DFT results

* V_O in a-In-Ga-O (In:Ga = 1:1), independent structural model 4 with 180 atoms: HISS (remark: a learned potential made the glass; not checked against measurements; corrected for the glass's own relaxation) (+2/0) charge transition level below the conduction band minimum, between the most stable site of each charge state 0.27 eV
* adsorbate-free Ru(0001), C atom (bonded to 2 H and 2 C; 3.4 Å above the adsorbate-free surface's top heavy atom) of intact adsorbed HexSH, at a coverage of 0.99/nm²: RPBE ΔSCF on r2SCAN+rVV10 geometries (remark: its lab check passed, but had no case like this; at best metastable, as a reacted form is lower) C 1s core-level binding energy (CLBE, Fermi-level reference, aligned to one measured peak) 284.76 eV
* polar orthorhombic (Pca21) HfO2 with Y on 12.5% of the cation sites and compensating vacancies on 3.12% of the O sites, (111) film at 0% biaxial strain, one quasi-random Hf28Y4O62 cell: r2SCAN+rVV10 V per cation 33.92 Å³, mean polar shift of the anions from ideal fluorite positions 0.240 angstrom, (σxx + σyy)/2 with z along the plane normal, tensile positive 0.5 GPa
* bare rutile SnO2(110), reaction Sn* + MoF6(g) → [1 Mo in Sn's place, with 2 F adsorbed]* + SnF4(g) at a top Sn atom (originally bonded to 5 O), 1.29 nm² cell: r2SCAN+rVV10 (remark: not checked against measurements; sensitive to the slab's thickness) reaction energy of the conversion -0.39 eV
* reaction Sc(Me-amd)3* → Sc(Me-amd)2* + Me-amd* on Al/Sc-terminated Al3Sc(111), Me-amd: N,N'-dimethylacetamidinate: r2SCAN+rVV10//rev-vdW-DF2 (remark: the same calculation in rev-vdW-DF2 missed its lab check) forward activation barrier from the adsorbed reactant 0.21 eV, ETS relative to the gas-phase reactant -2.53 eV
* clean Cu2O(111) slab, reaction Cu* + Htfac(g) → Cu(tfac)* + H* (on O) (tfac = trifluoroacetylacetonate) at a top Cu atom (originally bonded to 1 O), lateral cell area of 1.24 nm²: r2SCAN+rVV10 (remark: not checked against measurements) ΔE_uptake of the ligand -1.58 eV
* Cl⁻ + MoCl3(NH2) dissociation channel of isolated MoCl4(NH2)⁻: ωB97M-V//ωB97X-D3(BJ) (remark: not checked against measurements) dissociation energy D_0 2.68 eV
* gaseous [AlCl2(OtBu)]2: PBE0-D3(BJ) d(Al-Cl), centre to ligand 2.102 angstrom, d(Al-O), centre to ligand 1.815 angstrom, intrinsic atomic orbital (IAO) charge of the central Al atom 1.11 e, Bader charge of the central Al atom 2.49 e, r(M···M) between the two central atoms 2.737 angstrom